Computed values

MgInGaO4 in Imma / r²SCAN / E_f: -2.25 eV atom⁻¹
SrPdGe3 in I4mm / r2SCAN+rVV10 / E_f: -0.58 eV atom⁻¹
MnAsO4 in P21/c / r2SCAN+U / E_f: -1.69 eV atom⁻¹
Ti3ON3 in I-43m / r²SCAN / E_f: -2.08 eV atom⁻¹